- SrAlGeH (space group P3m1), +2% biaxial strain in the (10-10) plane: r2SCAN directional harmonic mean hole mass ⟨1/mh*⟩⁻¹ 0.337 m_e, strain energy 4.962 meV per atom, mean in-plane stress (negative in compression) 2.067 GPa
- Fe4Ir (space group I4/m, No. 87), biaxially strained by -1.2% in the (100) plane: PBEsol D(E) averaged from about 0.2 eV below to about 0.2 eV above EF 0.977 states/eV per atom, near-EF spin polarization 1.25 %, largest local magnetic moment (spin contribution) 2.391 μB, mean in-plane stress (negative in compression) -3.892 GPa
- NaSrZrBiO6 (space group F-43m, No. 216): PBEsol volume 14.1 Å³ per atom
- C20H8Cl4N2 (space group P2_1/c, No. 14), under 1 GPa pressure: HISS calculated Eg (direct) 0.992 eV
- MgIn2 (space group I4/mmm, No. 139), uniaxially strained by +3% along [110]: vdW-DF-cx volume 24.2 Å³ per atom
- Sc3TiPd4 (space group I4/mmm, No. 139), biaxially strained by +1% in the (001) plane: PET-MAD-S 1.6 (machine-learned potential) volume 17.4 Å³ per atom
- V4O5 (space group I4/m, No. 87): PBEsol+DMFT largest paramagnetic-state d-shell local moment at long times 2.208 μB, max. instantaneous d moment 2.466 μB
- layered perovskite Sr2MoO4 (space group I4/mmm, No. 139): r²SCAN-L D(E) averaged from about 0.2 eV below to about 0.2 eV above EF 0.372 states/eV per atom